Simulation summary

* 4H-tin disulfide (P63mc), point defect Au(Sn), 1-in-18 replacement: DFT (PBEsol) (remark: doubtful) net μ_spin per cell 0.000 μ_B, largest local spin magnetic moment μ_spin 0.000 μ_B
* Cd8Se7Te (Pm): hybrid DFT (HSE06) calculated width of the largest electronic gap close to E_F 1.449 eV, calculated highest occupied to lowest unoccupied eigenvalue gap 1.449 eV
* TiNi2Cu (Pmmn): AM05 mean density of states in a window of roughly ±0.2 eV centred on E_F 0.548 states/eV per atom
* CaCrMoO6 (Cm): DFT (r2SCAN) (remark: doubtful: the cell and its end members may not have kept one structure) excess enthalpy over a mechanical mixture of C2/m CaCr2O6 and C2/m CaMo2O6 -34.14 meV atom⁻¹
* BaSrAu6Ga4 (P6/mmm): WC (remark: doubtful: it includes the strain energy of another functional's geometry) E_form -0.49 eV per atom
* Pd4Cd3Ag2 (Immm): DFT (r2SCAN) volume 16.9 Å3/atom
* CsBeBr3 (Cmc21), point defect Se(Br) (next to 2 Be), 1-in-18 replacement: hybrid DFT (HSE06) calculated width of the largest electronic gap close to E_F 3.379 eV, calculated highest occupied to lowest unoccupied eigenvalue gap 2.073 eV, net μ_spin per cell 1 μ_B, largest local spin magnetic moment μ_spin 0.514 μ_B
* B19 WIr (001), 14.4 Å slab: PET-OMat-S (machine-learned potential) surface energy γ 2.46 J/m²